Calculated properties

With r2SCAN+rVV10 with HSE06 band edges, we obtain for Fm-3m Cu(111) on P42/mnm MgF2(110) (remark: this method failed a lab check: a barrier's change between two metals on one substrate) an electron barrier of 2.95 eV and a hole barrier of 6.68 eV.

With r2SCAN+rVV10, we obtain for an Im-3m Li(110)/Pm-3m Ti3AlN(100) stack a work of separation of 1.79 J/m², a shortest distance across of 2.93 Å and a contact potential of -0.842 eV.

Calculations on Fm-3m LaSb(100) on Fm-3m GdSb(100) with r2SCAN+rVV10 yield a work of separation of 1.42 J/m², a shortest distance across of 3.18 Å and a contact potential of -0.363 eV.

With HSE06+SOC, we obtain for the CdTe/InSb interface, strained to In0.75Al0.25Sb (110) (remark: this method failed a lab check: barrier for electrons) an electron barrier from the first layer into the second of -0.397 eV.

With r2SCAN+rVV10 with HSE06 band edges, we obtain for R-3m KYS2(0001) with a Fm-3m Cu(111) overlayer, coincidence cell 4 (remark: this method failed a lab check: a barrier's change between two metals on one substrate) an electron barrier of 2.92 eV and a hole barrier of 0.333 eV.

With a dielectric-dependent hybrid+SOC, we obtain for KNb0.5Sb0.5O3/KTaO3 on GdScO3(001) (remark: this method failed a lab check: barrier for electrons) an electron barrier from the first layer into the second of -0.618 eV.

With r2SCAN+rVV10, we obtain for YMoN3 (C2/c) a work of adhesion to Cu(001) by r2SCAN+rVV10 of 2.07 J/m², an energy of the interface with Cu(001) by r2SCAN+rVV10 of 1.47 J/m² and a wetting ratio with Cu(001) by r2SCAN+rVV10 of 0.51.

With r2SCAN+rVV10 with HSE06 band edges, we obtain for a Pd(110) contact to MoS2 monolayer (remark: this method failed a lab check: a barrier's change between two contacts, against spectra) an electron barrier of 0.904 eV and a hole barrier of 1.17 eV.

With r2SCAN+rVV10, we obtain for the InGeTe3 bilayer a normal stiffness of 39.0 GPa/nm, a shear stiffness of 12.2 GPa/nm and a gap between the layers' outermost nuclei of 3.43 Å.

With r2SCAN+rVV10, we obtain for R-3m NaInSe2(01-12) on R-3c Al2O3(0001) a work of separation of 0.867 J/m², a shortest distance across of 2.25 Å and an interface dipole of 0.193 eV.

Calculations on the P4/nmm Ba2OTe(001)/Fm-3m Rb2SnCl6(100) heterojunction with r2SCAN+rVV10 with HSE06 band edges yield a valence offset (film less substrate) of 2.51 eV and a conduction offset (film less substrate) of 1.15 eV.

With r2SCAN+rVV10 with HSE06 band edges, we obtain for Cmc21 Si2N2O(010) on P-3m1 Tm2O2S(0001), fit 3 (remark: 4f levels left out) a valence offset (film less substrate) of -0.0210 eV and a conduction offset (film less substrate) of 2.50 eV.

Calculations on R-3 MgPdF6(0001) on P63/mmc WSe2(0001) with r2SCAN+rVV10 yield a work of separation of 0.483 J/m², a shortest distance across of 2.86 Å and an interface dipole of 3.15 eV.

With r2SCAN+rVV10 with HSE06 band edges, we obtain for the Fm-3m CrN(100)/F-43m InP(100) heterojunction a valence offset (film less substrate) of -0.0421 eV and a conduction offset (film less substrate) of 0.194 eV.

With r2SCAN+rVV10 with HSE06 band edges, we obtain for the Pna21 BiInO3(110)/F-43m ZnTe(100) heterojunction, coincidence cell 2 a valence offset (film less substrate) of -2.21 eV and a conduction offset (film less substrate) of -0.404 eV.

Calculations on a Fm-3m VN(100)/Fm-3m Cs2ZrCl6(100) stack with r2SCAN+rVV10 (remark: this method failed a lab check: work of separation) yield a work of separation of 0.214 J/m².

Calculations on the R-3m RbHoO2(10-14)/C2/m As2Te3(201) heterojunction with r2SCAN+rVV10 with HSE06 band edges (remark: 4f levels left out) yield a valence offset (film less substrate) of -1.06 eV and a conduction offset (film less substrate) of 3.34 eV.

Calculations on the Pm-3m RbGeI3(110)/F-43m InP(110) heterojunction with r2SCAN+rVV10 with HSE06 band edges yield a valence offset (film less substrate) of 0.186 eV and a conduction offset (film less substrate) of -0.838 eV.

With r2SCAN, we obtain for the Ag3Sc–Al2O3 interface (remark: a learned potential made the glass; this method failed a lab check: effective work function on HfO₂) an effective work function of 3.75 eV.

Calculations on Ti5CuBi3 (21-30) (P63/mcm) with r2SCAN+rVV10 yield a work function of 4.12 eV.

Calculations on Ga3O3(PO4) (R3m) with an estimate of the branch point (r2SCAN) yield a height of the branch point above the valence-band top of 3.64 eV.

Calculations on Pnma GeS(001) with a Fm-3m ZrB12(100) overlayer, coincidence cell 3 with r2SCAN+rVV10 with HSE06 band edges (remark: this method failed a lab check: a barrier's change between two metals on one substrate) yield an electron barrier of 1.02 eV and a hole barrier of 0.667 eV.

With r2SCAN+rVV10, we obtain for a F-43m InP(111)A/F-43m GaAs(111)B stack, coincidence cell 3 a work of separation of 2.41 J/m², a shortest distance across of 2.39 Å and an interface dipole of -0.544 eV.

With r2SCAN+rVV10, we obtain for an Im-3 IrP3(110)/I-42d CuGaSe2(110) stack a work of separation of 1.45 J/m², a shortest distance across of 2.21 Å and an interface dipole of -0.383 eV.